DFT results

| Formula | Symmetry | System | Method | Remark | Result |
|---|---|---|---|---|---|
| TiZr5N6 | P-3m1 | neutral nitrogen interstitial, 36 atoms/cell | LDA | - | mean density of states in a window of roughly ±0.4 eV centred on EF 0.319 states/eV per atom |
| PdPtHfSc | F-43m | neutral missing platinum atom, 32 atoms/cell | HSE06 | - | mean density of states in a window of roughly ±0.4 eV centred on EF 0.606 states/eV per atom |
| ScBiRu2O6 | R3 | neutral Ru vacancy (site 1 of 2), 30-atom cell | PBEsol | doubtful: the average over energy may be far from the value at the Fermi level itself, and can even change the other way | mean density of states in a window of roughly ±0.4 eV centred on EF 0.633 states/eV per atom |
| Mg2CuGa8 | Cmmm | Al substituting for Ga (site 2 of 3), 1 in 24 | HSE06 | - | mean density of states in a window of roughly ±0.4 eV centred on EF 0.310 states/eV per atom |
| SnSeTe | P21/m | - | vdW-DF3-opt2 | - | mean density of states in a window of roughly ±0.4 eV centred on EF 0.301 states/eV per atom |
| Pt3NiCuAl3 | R3 | neutral Pt-on-Ni antisite, 32-atom cell | HISS | - | mean density of states in a window of roughly ±0.4 eV centred on EF 0.316 states/eV per atom |
| Fe3Ga | Pm-3n | Si substituting for Ga, 1 in 8 | r2SCAN | - | mean density of states in a window of roughly ±0.4 eV centred on EF 0.507 states/eV per atom; spin polarization around the Fermi energy -21.95 %; net spin magnetisation per cell 58.28 μB; maximum site-projected spin moment 2.570 μB |
| ZnAgSr | P-62m | - | r2SCAN+D3(BJ) | - | mean density of states in a window of roughly ±0.4 eV centred on EF 0.600 states/eV per atom |
| rock-salt indium(II) telluride | - | - | r2SCAN | - | mean density of states in a window of roughly ±0.4 eV centred on EF 0.433 states/eV per atom |
| Ag2CaGeSi | I4mm | - | r2SCAN+SOC | - | mean density of states in a window of roughly ±0.4 eV centred on EF 0.297 states/eV per atom |
| GaZnCr4S8 | I-4m2 | neutral zinc on the sulfur site (next to 3 Cr and 1 Zn), 28 atoms/cell | PBEsol | - | mean density of states in a window of roughly ±0.4 eV centred on EF 0.369 states/eV per atom; spin polarization around the Fermi energy -30.90 %; net spin magnetisation per cell 22.01 μB; maximum site-projected spin moment 2.619 μB |
| CoRuMgGe | F-43m | neutral germanium on the magnesium site, 32 atoms/cell | PBEsol | - | mean density of states in a window of roughly ±0.4 eV centred on EF 0.521 states/eV per atom |
| Co2IrNi3W2 | Pm | - | r2SCAN | doubtful: the cells may be in different spin or electronic states, so their differences needn't come from the stated change | mean density of states in a window of roughly ±0.4 eV centred on EF 0.794 states/eV per atom; energy of mixing ΔE_mix (reference states: WIr2Co and WNi2Co, both in space group Ama2) 10.22 meV per atom |
| omega-phase titanium | - | lanthanum at a substitutional site (14-fold site), x_La = 5.56% | HSE03 | - | mean density of states in a window of roughly ±0.4 eV centred on EF 0.830 states/eV per atom |
| CuAlTiS4 | Imma | neutral S vacancy (next to 1 Al, 1 Cu and 2 Ti), 28-atom cell | HSE06 | - | mean density of states in a window of roughly ±0.4 eV centred on EF 0.160 states/eV per atom |
| MoW2TaS8 | Cm | neutral molybdenum on the tungsten site (site 2 of 2), 24 atoms/cell | vdW-DF | - | mean density of states in a window of roughly ±0.4 eV centred on EF 0.262 states/eV per atom |